diamond cubic Si, complex formed by substitutional In and a Na interstitial, net charge 0 e by r²SCAN (remark: such values missed their lab check; one k-point can split like atoms by about 0.3 eV; the frozen core may make Si's shifts 10 to 20% too large) -> initial-state contribution to the Si 2p XPS binding-energy shift from the pristine crystal, averaged over 3 atoms 2.4 Å from the defect centre -0.37 eV, initial-state contribution to the Si 2p XPS binding-energy shift from the pristine crystal, averaged over 3 atoms 3.2 Å from the defect centre 0.20 eV, silicon 2p initial-state core-level shift (CLS) in binding energy with respect to the pristine crystal, for the one atom with the lower value among 2 inequivalent types 3.7 Å from the center of the defect -0.42 eV, mean Si 2p BE shift vs. defect-free bulk in the initial-state approximation (3 atoms 3.7 Å from the defect centre, higher-valued of 2 groups at this distance) 0.19 eV, Si 2p EB(defective) − EB(pristine) in the initial-state picture for an atom 4.0 Å from the defect centre -0.07 eV, initial-state contribution to the Si 2p XPS binding-energy shift from the pristine crystal, averaged over 3 atoms 4.8 Å from the defect centre -0.07 eV